Formula	Symmetry	Functional	ΔH_mix relative to Bi2Se2Te (R3m) and Bi2S2Te (R3m) [meV atom⁻¹]
Bi6SeS5Te3	Cm	HSE06+D3	-1.678